DFT-PBEsol run on Ag₂HgGeS₂Se₂ (space group #42), Se-site Cl (Cl_Se), substitution level 1/8 (remark: doubtful) finished: substitution energy E_sub = -0.1 eV
DFT-r2SCAN run on Zr₅Al₂Sn (space group #69), Zr-site Sc (Sc_Zr) (14-fold site), substitution level 1/20 finished: substitution energy E_sub = 0.1 eV
optB88-vdW run on LiLuPdGe (space group #216), Lu-site Ca (Ca_Lu), substitution level 1/8 (remark: doubtful: it includes the strain energy of another functional's geometry) finished: substitution energy E_sub = 0.3 eV
MACE-MPA-0 (machine-learned potential) run on Y2HfP3 (space group P-3m1), Ti substituting for Y, 1 in 8 finished: substitution energy E_sub = 1.6 eV
MACE-MPA-0 (machine-learned potential) run on FeAlGe (space group #131), Fe-site Ni (Ni_Fe), substitution level 1/8 (remark: doubtful) finished: substitution energy E_sub = -0.5 eV
PET-OMat-S (machine-learned potential) run on PdAl₂ (space group #62), Al-site Cd (Cd_Al) (10-fold site), substitution level 1/16 finished: substitution energy E_sub = 0.6 eV
SOGGA run on Cu2GeTe3 (space group Cm), Zn substituting for Ge, 1 in 5 (remark: doubtful: it includes the strain energy of another functional's geometry) finished: substitution energy E_sub = -0.6 eV
DFT-r2SCAN run on Fe₁₃Ge₃ (space group #221), Fe-site Ir (Ir_Fe) (site 2 of 4), substitution level 1/26 finished: substitution energy E_sub = 0.0 eV
DFT-PBEsol run on InGa₅BAs₇ (space group #160), In-site Sn (Sn_In), substitution level 1/4 finished: substitution energy E_sub = 0.4 eV
DFT (LDA) run on tellurobismuthite (Bi₂Te₃), Bi-site Na (Na_Bi), substitution level 1/14 (remark: doubtful: it includes the strain energy of another functional's geometry) finished: substitution energy E_sub = -0.2 eV
MS1 run on Pt₃In₂ (space group #194), In-site Mg (Mg_In) (site 1 of 3), substitution level 1/16 (remark: doubtful: it includes the strain energy of another functional's geometry) finished: substitution energy E_sub = -0.4 eV
SevenNet-l3i5 (machine-learned potential) run on HfNbCr₄ (space group #216), Cr-site Mn (Mn_Cr), substitution level 1/16 finished: substitution energy E_sub = -0.1 eV